Calculated properties

3R-WS2, +2.4% shear, axes [11-20] and [1-100] by PET-OMat-S+D3(BJ) (machine-learned potential) → energy difference ΔE with respect to the unstrained lattice 3.045 meV atom⁻¹, shear stress τ 2.276 GPa
ordered AuBr0.5I0.5 (P-42_1m), under 2 GPa by r²SCAN+D3(BJ) → volumetric strain -7.606 %
SnCdNa2Cl6 (R3) by r2SCAN → min. optical phonon freq. at Γ (imag. as negative) 68.46 cm^-1
ordered MoAs0.5P0.5 (Imm2), constrained to the Ta2AsP lattice by PBEsol → DOS near EF (about ±0.2 eV) 0.733 states/eV per atom, Fermi-surface average of vF 3.315 10⁵ m/s, Drude plasma energy ħω_p averaged over directions 3.936 eV, orientationally averaged ρλ figure of merit 12.29 10⁻¹⁶ Ω m²
NiMgP (P6_3/mmc) by SevenNet-l3i5 (machine-learned potential) → bulk modulus B0 94 GPa
KMg4Sb3 (R-3m), +3% biaxial strain in the (0001) plane by WC → energy difference ΔE with respect to the unstrained lattice 13.12 meV atom⁻¹, half-trace of the in-plane stress tensor (compression negative) 2.173 GPa
Zn3CaGe (P4mm) by PET-OMat-S (machine-learned potential) → mean atomic volume 19.2 Å3/atom
VTiS2Te2 (P-6m2) by r²SCAN+rVV10 → crystallographic density Dx 5.169 g/cm^3, mean NN distance 2.578 angstrom, lattice constant a 3.452 angstrom, unit-cell edge length c 13.02 angstrom, mean V-site bond distance (CN = 6) 2.680 angstrom
InNiPdSc (F-43m) by BLYP → DOS near EF (about ±0.2 eV) 0.605 states/eV per atom, Fermi-surface average of vF 5.299 10⁵ m/s
ordered InAs0.25Sb0.75 (R3m) by LDA → mean atomic volume 32.2 Å3/atom
CoFe2 (P-3m1) by PBEsol+DMFT → largest local d moment surviving at long times in the paramagnet 2.160 μB, largest instantaneous d-shell moment m_inst 2.527 μB
AlPtMo3Ti3 (R3) by EAM (force field) → G_Hill 62.89 GPa, Young's modulus (Voigt–Reuss–Hill average) 167.2 GPa, elastic constant C11 234.9 GPa, elastic constant C12 110.0 GPa, elastic constant C13 135.7 GPa, elastic constant C33 238.0 GPa
ordered Rb0.5K0.5O (C2/c), uniaxial strain ε = +1.5% along [001] by PBEsol → computed band-gap energy 2.28 eV
NbHfC2 (P-6m2) by r2SCAN → crystallographic density Dx 8.829 g/cm^3, mean NN distance 2.175 angstrom, lattice constant a 3.768 angstrom, unit-cell edge length c 4.519 angstrom, mean Hf-site bond distance (CN = 5) 2.209 angstrom
Pt5Mn (Cmmm) by PBEsol → DOS near EF (about ±0.2 eV) 1.057 states/eV per atom, spin polarization P close to the Fermi level 22.37 %, largest on-site spin moment 3.727 μB
Ti3TaC2N2 (I4/mmm) by r2SCAN → crystallographic density Dx 7.749 g/cm^3, mean NN distance 2.149 angstrom, lattice constant a 4.327 angstrom, unit-cell edge length c 8.619 angstrom, mean Ta-site bond distance (CN = 6) 2.167 angstrom
IrMgNaH6 (F-43m) by SCAN → computed band-gap energy 4.11 eV
B4NP2As (R3m) by r2SCAN → formation energy -0.17 eV atom⁻¹
AcCsTe2 (P6_3/mmc) by PET-MAD-S 1.6 (machine-learned potential) → elastic constant C44 15.22 GPa, Poisson's ratio (Voigt–Reuss–Hill average) 0.233, polycrystalline longitudinal sound velocity 2.768 km/s, transverse elastic wave velocity in the polycrystal 1.632 km/s, Debye temperature derived from elastic moduli 150.9 K
Ag2HSeI (P21/m), on the lattice of K2HSeI by HISS (remark: doubtful: a control may not isolate what it is meant to, or may not be quite as described) → computed band-gap energy 2.66 eV
MoW5 (P4/mmm) by PET-OMat-S (machine-learned potential) → formation energy 0.00 eV atom⁻¹
ZrTiSi (Fmmm) by r2SCAN → DOS near EF (about ±0.2 eV) 0.588 states/eV per atom, Drude plasma energy ħω_p averaged over directions 3.119 eV, orientationally averaged ρλ figure of merit 19.22 10⁻¹⁶ Ω m²
SrCsP (P4/nmm) by PBEsol → mean atomic volume 37.5 Å3/atom
Al2GaPAs2 (P3m1) by LDA → computed band-gap energy 1.15 eV